Computed values

Crystal & Symmetry & Case & Functional & Volume [Å³ per atom] \\
\hline
ZrTiO4 & Cmmm & +1.2% biaxial strain in the (001) plane & PET-MAD-S 1.6 (machine-learned potential) & 12 \\
TiSnSe$_{4}$ & P3m1 & +1% biaxial strain in the (0001) plane & PET-MAD-S 1.6+D3(BJ) (machine-learned potential) & 25 \\
ordered AlSe$_{0.75}$S$_{0.25}$ & P3m1 & -0.5% biaxial strain in the (0001) plane & PBEsol+D3 & 23 \\
TiNbN$_{2}$ & P2/m & +1.6% biaxial strain in the (001) plane & r²SCAN & 10 \\